Computed values

Crystal & Space group & Method & Remark & Formation enthalpy [eV atom⁻¹] \\
\hline
triclinic C6H8B2Te4 & P-1 & rVV10 & - & 0.09 \\
tetragonal Cd2GeO4 & I4/mmm & DFT-PBEsol & - & -1.18 \\
monoclinic Pd8Zn2P & C2/m & BEEF-vdW & doubtful: it includes the strain energy of another functional's geometry & -0.36 \\
orthorhombic BePb3S3Se & Pmmm & PET-MAD-S 1.6 (machine-learned potential) & - & -0.45 \\
monoclinic YIn4 & P21/m & DFT-PBEsol & - & -0.34 \\
trigonal Hf3S4Te2 & P-3m1 & MS-PBEl & doubtful: it includes the strain energy of another functional's geometry & -1.30 \\
orthorhombic Na3NbSe2Te2 & Fmm2 & DFT-r2SCAN & - & -0.98 \\
rhombohedral TiInF6 & R-3m & DFT-r2SCAN & - & -3.04 \\
hexagonal LiNi5 & P-62m & DFT (LDA) & doubtful: it includes the strain energy of another functional's geometry & 0.05 \\
rhombohedral Hf3Ru4Sb & R-3m & DFT-PBEsol & - & -0.61 \\
monoclinic Sc3Au2Ga4 & C2/m & DFT-r2SCAN & - & -0.76 \\
trigonal InGa2Sb3As6 & P3m1 & rev-vdW-DF2 & - & 0.03 \\